r2SCAN+rVV10 gives a slab model of the monoclinic ZrO2 (110) surface (P21/c, free-standing, 8 cation layers) (uncovered surfaces, 2×1 periodic cell) (remark: not checked against measurements) a mean Bader charge of the cations in cation layer 1, counted inward from the surface and averaged over the two faces of 2.59 e, a mean Bader charge of the cations in cation layer 2, counted inward from the surface and averaged over the two faces of 2.65 e, a mean Bader charge of the cations in cation layer 3, counted inward from the surface and averaged over the two faces of 2.67 e and a mean Bader charge of the cations in cation layer 4, counted inward from the surface and averaged over the two faces of 2.67 e.
B2GP-PLYP-D3(BJ)//ωB97X-D3(BJ) predicts that gaseous IrMeF (name: fluoro(methyl)iridium) (remark: not checked against measurements; includes a large, rough spin-orbit shift; a ground state's spin is unsure) has an AEA with rearrangement upon electron attachment of 2.52 eV.
HSE06 ΔSCF on r2SCAN+rVV10 geometries gives a Hf atom (bonded to 4 I, and to O of the surface) of intact adsorbed HfI4 on α-quartz SiO2(0001) with a geminal silanol density of 9.7 nm⁻² (0.70 nm⁻² coverage) (remark: not checked against measurements; less sure for a transition metal in a compound) a Hf 4f7/2 binding energy shift relative to Hf bonded to 4 I in gas-phase HfI4 of -0.68 eV.
r2SCAN+rVV10 gives a free-standing wurtzite (P6_3mc) ZnO(10-10) slab with 6 cation layers (bare slab subjected to a biaxial strain of -2%) (remark: not checked against measurements; the k-mesh can miss a band edge) an IP (average of both sides) of 5.89 eV, an E_vac − E_CBM averaged over both faces of 4.85 eV and a calculated band-gap energy (counting any surface states) of 1.04 eV.
r2SCAN+rVV10//rev-vdW-DF2 gives the elementary step *CH3NH2 → *CH3NH + *H on the Si/Ti-terminated (131) facet of TiSi2 (C54 structure, a < b < c) (remark: not checked against measurements) a reaction energy at infinite separation of the adsorbed species of 0.16 eV.
rev-vdW-DF2 gives substitutional Zn at the Ir site 0.8 Å below the Si-terminated IrSi(011) surface (axes chosen so that b < a < c) (remark: this method missed its lab check on pure metals; reference state: a whole plane shifted sideways, so it may depend on the slab's size) a segregation energy relative to the equivalent site 3.5 Å below the surface (negative if this site is favored) of -0.40 eV.
ωB97M-V//r2SCAN+rVV10 gives the reaction Hhfac → hfac* + H* (by O-H scission, opening one of the surface's Si-N bonds; Hhfac = hexafluoroacetylacetone (enol)) on amorphous Si3N4 with 4.3 NH2 and 4.3 NH per nm² (1.16 nm² cell) (remark: r2SCAN+rVV10 missed its lab check on barriers; its edge-sharing tetrahedra may be unusually reactive; one patch of a glass that a learned potential made; the slab has a lower form) an activation barrier relative to the adsorbed state of 0.19 eV, a transition-state energy relative to the separated reactants of -0.68 eV and a maximum barrier from a local minimum on the reaction path of 0.41 eV.
r²SCAN predicts that interstitial H paired with Ru substituting for Cu in copper (Cu) (Fm-3m) (supercell of 108 sites, pair distance 3.20 Å, 3 shared host neighbours, H with 6 neighbouring Cu) has a V_rel(pair) − ΣV_rel(isolated defects) of 0.0 Å³, a maximum host-atom displacement of 0.05 Å, a partial charge on ruthenium from Bader analysis of -0.26 e, a minimum Ru-Cu distance of 2.54 Å, an off-center displacement of Ru of 0.04 Å and a partial charge on hydrogen from Bader analysis of -0.27 e.
r2SCAN ΔSCF on r2SCAN+rVV10 geometries predicts that a C atom (in C4H4; bonded to H and C, and to 2 W of the surface) of reacted thiophene (split into C4H4 (on W) and S (on W)) on adsorbate-free W(110) (0.88 nm⁻² coverage) (remark: not checked against measurements; other products may be lower) has a core-level C 1s binding-energy shift (relative to C bonded to H, C and S in gaseous thiophene, after adding the adsorbate-free surface's work function) of -2.96 eV, an initial-state part of the C 1s shift (relative to C bonded to H, C and S in gaseous thiophene, after adding the adsorbate-free surface's work function) of 0.12 eV and a final-state (screening) part of the C 1s shift (relative to C bonded to H, C and S in gaseous thiophene, after adding the adsorbate-free surface's work function) of -3.08 eV.
RPBE//r2SCAN+rVV10 predicts that the etch step F(g) → F (on its neighbour Si), with the surface's Si-Si parted (the first reaction of F• near the Si-Si back bond of (*Si)2SiCl2; once the site has reacted with 1 Cl2) on Si(111) with one Cl on each top Si atom (1.15 nm² surface cell) (remark: r2SCAN+rVV10 missed its lab check on barriers; a barrierless path may exist; an adsorbed atom starts beneath the surface; another bond may react more easily; includes the strain of a crowded layer; its electronic state is in doubt; semilocal DFT tends to lower or remove radicals' barriers; the etchant has already bound at the start; the saddle may be that of another motion) has a ΔE‡ relative to the initial state of 0.43 eV and a transition-state energy relative to the separated reactants of -2.03 eV.
r2SCAN with half a core hole gives an O atom (neighbours Ga at 1.86 Å (which has 4 O), Zn at 2.02 Å (4 O), In at 2.19 Å (5 O), In at 2.26 Å (6 O); 2.57 Å from the defect) at an O vacancy (charge 0; the missing O was bonded to 2 In, 1 Ga and 1 Zn; nearest metals In at 2.1 Å, Zn at 2.2 Å, In at 2.3 Å, Ga at 2.4 Å and Zn at 3.3 Å) in amorphous-phase InGaZnO4 (broadening width 1 eV, energies corrected to reproduce the experimental peak in ZnO) (remark: not checked against measurements; a learned potential made the glass) an O K-edge XAS peak cross-section (1st of 3 peaks) of 1.17 Mb, an O K-edge XAS peak cross-section (peak 2 of 3) of 0.95 Mb and an O K-edge XANES peak cross-section (peak 3 of 3) of 0.82 Mb.
r²SCAN predicts that an O atom (bonded to 4 Zn; 3.78 Å from the defect) at an O vacancy holding one H (charge -1; as H on metal; the missing O was bonded to 1 In and 3 Zn; nearest metals In at 1.4 Å, Zn at 1.8 Å, Zn at 2.1 Å, Zn at 2.7 Å and Zn at 3.3 Å) in a-InZnO (In:Zn = 1:3) (remark: not checked against measurements; a learned potential made the glass; it may ionize in a larger cell; metals trap two of the electrons, and in HSE06 such forms are almost never as stable as charge +1; without the cell's charged background, about 0.2 eV higher per unit of positive charge; with the core hole its sign may differ) has an initial-state O 1s core-level shift (CLS) from the mean O binding energy in the defect-free film of -0.45 eV and an O 1s binding energy shift in the initial-state approximation, relative to the same atom without the defect of -0.28 eV.